## Mo (molybdenum) (Im-3m), self-supporting film (orientation (100), thickness 2.37 nm), 15 atomic layers, 300 K, current along [001]
RPBE on rescaled r2SCAN geometries results
remark: not checked against measurements
ballistic conductance per width: 24.6 G₀/nm
ballistic conductance per cross-sectional area: 0.801 ×10¹⁵ S/m²
ratio to the bulk's ballistic conductance per area: 0.642
ratio to the bulk's conductivity (at the same constant relaxation time): 0.417

## Ir (iridium) (Fm-3m), self-supporting film (orientation (100), thickness 0.77 nm), 4 atomic layers, with 6.7 F atoms/nm² adsorbed in an ordered layer on the top face, 300 K, current along [011]
PBEsol on rescaled r2SCAN geometries results
remark: not checked against measurements
ballistic conductance per width: 14.7 G₀/nm
ballistic conductance per cross-sectional area: 1.49 ×10¹⁵ S/m²
ratio to the bulk's ballistic conductance per area: 0.729
ratio to the bulk's conductivity (at the same constant relaxation time): 0.408
ratio to the clean film's ballistic conductance (along the same crystal direction): 0.664

## Cu (copper) (Fm-3m), self-supporting film (orientation (100), thickness 0.72 nm), 4 atomic layers, with 7.8 F atoms/nm² adsorbed in an ordered layer on the top face, 300 K, current along [001]
r2SCAN meta-GGA results
remark: not checked against measurements
ballistic conductance per width (Fermi level shifted by -0.2 eV): 6.93 G₀/nm
ballistic conductance per width (Fermi level shifted by -0.1 eV): 6.57 G₀/nm
ballistic conductance per width (Fermi level shifted by +0.1 eV): 5.22 G₀/nm
ballistic conductance per width (Fermi level shifted by +0.2 eV): 4.77 G₀/nm

## RuAl (Pm-3m), free-standing 0.75 nm thick (100) film, 5 atomic layers, both faces Al-terminated, 300 K, current along [011]
PBEsol + non-self-consistent spin-orbit coupling on rescaled r2SCAN geometries results
remark: not checked against measurements
ballistic conductance per width: 4.61 G₀/nm
ballistic conductance per cross-sectional area: 0.480 ×10¹⁵ S/m²
ratio to the bulk's ballistic conductance per area: 0.359
ratio to the bulk's conductivity (at the same constant relaxation time): 0.458

## MoSi2 (moly disilicide) (I4/mmm), self-supporting film (orientation (001), thickness 3.13 nm), 24 atomic layers, both faces Si-terminated and cut 1.29 Å above the next Mo layer, 300 K, current along [010]
PBEsol on rescaled r2SCAN geometries results
remark: not checked against measurements
ballistic conductance per width (Fermi level shifted by -0.2 eV): 8.17 G₀/nm
ballistic conductance per width (Fermi level shifted by -0.1 eV): 6.58 G₀/nm
ballistic conductance per width (Fermi level shifted by +0.1 eV): 8.12 G₀/nm
ballistic conductance per width (Fermi level shifted by +0.2 eV): 8.98 G₀/nm